* Ba14SrIr [No. 44]: r²SCAN 5p orbital population per Ba atom (occupied states) 6.0, occupied Ba 5p band centre relative to EF -14.71 eV, 5d orbital population per Ir atom (occupied states) 8.8, occupied Ir 5d band centre relative to EF -1.92 eV
* K5In3F14 [No. 128]: r²SCAN 3p orbital population per K atom (occupied states) 6.0, mean energy of the filled potassium 3p states measured from the valence band edge -9.19 eV, 5s orbital population per In atom (occupied states) 0.4, mean energy of the filled indium 5s states measured from the valence band edge -3.87 eV, 5p orbital population per In atom (occupied states) 0.5, mean energy of the filled indium 5p states measured from the valence band edge -2.22 eV
* weberite-type Ag2MgFeF7: r2SCAN+U 4d orbital population per Ag atom (occupied states) 10, mean energy of the filled silver 4d states measured from the valence band edge -0.91 eV, 3d orbital population per Fe atom (occupied states) 5.5, mean energy of the filled iron 3d states measured from the valence band edge -6.80 eV, 2p orbital population per F atom (occupied states) 5.7, mean energy of the filled fluorine 2p states measured from the valence band edge -4.04 eV
* Bi2CdF12 [No. 2]: r2SCAN+rVV10 6s orbital population per Bi atom (occupied states) 0.9, mean energy of the filled bismuth 6s states measured from the valence band edge -7.66 eV, 6p orbital population per Bi atom (occupied states) 0.8, mean energy of the filled bismuth 6p states measured from the valence band edge -2.96 eV, 4d orbital population per Cd atom (occupied states) 9.9, mean energy of the filled cadmium 4d states measured from the valence band edge -4.27 eV